{"compound": "Si(111) with one H on each top Si atom", "system": "etch step (*Si)3Si• + HF(g) → (*Si)3SiF + H(g) (the dangling bond taking F from HF), 1.15 nm² cell", "method": "HSE06-D3(BJ)//r2SCAN+rVV10", "remark": "not checked against measurements", "adsorption energy before reaction (negative if bound) [eV]": -0.17, "reaction energy (from the separated reactants to the separated products) [eV]": 0.26}
{"compound": "OH-terminated SiO₂(101) (α-cristobalite, single silanols, 4.9 OH nm⁻²)", "system": "etch step (*O)2SiF2 + PF5(g) → (*O)SiF3 + *OPF4 (PF5 breaking the Si-O back bond; once the site has reacted with 1 HF), 1.63 nm² cell", "method": "HSE06-D3(BJ)//r2SCAN+rVV10", "remark": "not checked against measurements", "adsorption energy before reaction (negative if bound) [eV]": -0.29, "reaction energy (from the separated reactants to the product) [eV]": 0.43, "reaction energy (from the separated reactants to the product, at the best site found) [eV]": 0.28}
{"compound": "AlN(0001), with three F for every four top Al atoms", "system": "etch step *AlF2 + HF(g) → *AlF2-F + H (on 1 N) (HF splitting its H-F bond), 1.00 nm² cell", "method": "RPBE//r2SCAN+rVV10", "remark": "not checked against measurements; the polar slab has an unscreened field", "adsorption energy before reaction (negative if bound) [eV]": -1.07}
{"compound": "hydroxylated m-HfO₂(-111) (2.3 terminal OH nm⁻², 2.3 bridging OH nm⁻²)", "system": "reaction O-H* + Hf(NEt2)4 → O-Hf(NEt2)3* + HNEt2 (first ligand exchange), 1.31 nm² cell", "method": "ωB97M-V//r2SCAN+rVV10", "remark": "not checked against measurements", "adsorption energy before reaction (negative if bound) [eV]": -2.15, "reaction energy (from the separated reactants to the separated products) [eV]": -2.79, "reaction energy (from the separated reactants to the separated products, at the best site found) [eV]": -3.21, "reaction energy (from the separated reactants to the adsorbed products, before desorption) [eV]": -2.38}
{"compound": "Cl-terminated Si(001)-(2×1)", "system": "reaction SiCl2(g) + Cl* → SiCl3* (insertion in a surface bond) at a surface Ge atom next to Si, 2.36 nm² cell", "method": "ωB97M-V//r2SCAN+rVV10 with a CCSD(T) cluster correction", "remark": "not checked against measurements", "adsorption energy before reaction (negative if bound) [eV]": -0.31, "reaction energy (from the separated reactants to the product) [eV]": -2.03}
{"compound": "Ge(100)-(2×1), with one H on each dimer atom", "system": "etch step (*Ge)2GeF2 + HF(g) → (*Ge)GeF3 + *GeH (HF breaking the Ge-Ge back bond; once the site has reacted with 1 HF), 1.28 nm² cell", "method": "HSE06-D3(BJ)//r2SCAN+rVV10 with a ωB97M-V cluster correction", "remark": "not checked against measurements", "adsorption energy before reaction (negative if bound) [eV]": -0.41, "reaction energy (from the separated reactants to the product) [eV]": -0.10}
{"compound": "OH-covered a-Ta₂O₅ with 4.7 OH nm⁻²", "system": "reaction O-H* + Ta(NMe2)5 → O-Ta(NMe2)4* + HNMe2 (first ligand exchange), 1.27 nm² cell", "method": "RPBE//r2SCAN+rVV10", "remark": "not checked against measurements; one patch of a glass that a learned potential made", "adsorption energy before reaction (negative if bound) [eV]": 0.72, "reaction energy (from the separated reactants to the separated products) [eV]": -1.03, "reaction energy (from the separated reactants to the separated products, at the best site found) [eV]": -0.03, "reaction energy (from the separated reactants to the adsorbed products, before desorption) [eV]": -0.87, "desorption energy of the gaseous product [eV]": -0.16}
{"compound": "β-Si₃N₄(0001) surface with 6.0 NH₂ and 6.0 NH groups per nm²", "system": "etch step ClF3(g) → ClF2 (near the surface, with no covalent bond to it) + F (held as an anion, near the surface but with no covalent bond to it), with none of the surface's bonds parted (the first reaction of ClF3 near the Si-N back bond (to *NH) of (*N)2(*NH)SiF), 1.50 nm² cell", "method": "rev-vdW-DF2//r2SCAN+rVV10", "remark": "not checked against measurements", "adsorption energy before reaction (negative if bound) [eV]": -0.49, "reaction energy (from the separated reactants to the product) [eV]": -0.84}